Simulation summary

an O vacancy with added S near the interface of amorphous HfO2 on amorphous In2O3, 6.5 Å into the amorphous In2O3 from interface 1 by TASK (remark: one site in one model; a metastable level in HSE06; the glass itself may hold the carrier; the same calculation in HSE06 missed its lab check) -> transition level above valence band of amorphous In2O3 (+2/+1) 1.17 eV